When AlNi<sub>2</sub> (space group Cmc2<sub>1</sub>, #36) is calculated with DFT-r2SCAN, the minimum optical phonon frequency ω<sub>min</sub> at the Γ point (imaginary modes negative) is 80.05 cm⁻¹.
When GaLaSe<sub>2</sub> (space group P2<sub>1</sub>, #4) (at 4 GPa) is calculated with DFT-PBEsol, the longest center-to-vertex distance in the Ga coordination polyhedron is 3.147 Å and the ΔV/V is -5.668 %.